DFT results

We ran transition-state theory on rev-vdW-DF2//r2SCAN+rVV10 (no better than guessing on published processes) on the initial uptake of tetrakis(dimethylamido)molybdenum with no inhibitor on pristine Mo(110) compared with an amorphous Si<sub>3</sub>N<sub>4</sub> surface carrying 4.3 NH<sub>2</sub> and 4.3 NH groups per nm² (precursor partial pressure 10 Pa) (remark: this method missed its lab check on sticking probabilities; first steps on ideal surfaces, not a film's selectivity; one patch of a glass that a learned potential made; the reference surface relaxed to a lower form; the slab has a lower form; this approach missed its lab check on selectivity; uptake on Mo(110) may be too high) and found that its log10 of the uptake rate on Mo(110) over that on Si3N4 (150 °C) is 7.3, its log10 of the uptake rate on Mo(110) over that on Si3N4 (250 °C) is 7.2 and its log10 of the uptake rate on Mo(110) over that on Si3N4 (350 °C) is 7.1.